formula; symmetry; case; method; adsorption energy of OH by RPBE [eV]; adsorption energy of OOH by RPBE [eV]; adsorption energy of OH less that of OOH by RPBE [eV]
Ba3Sn5; Cmcm; (111) surface; RPBE; -1.42; 1.75; -3.178